[DFT-r2SCAN] Si at the Σ5 (310)[001] symmetric tilt grain boundary in bcc Ta, most stable interstitial site, one solute atom per 1.04 nm² (remark: this method missed its lab check): energy of the segregated solute minus that of the solute on a substitutional site in bulk Ta = -1.17 eV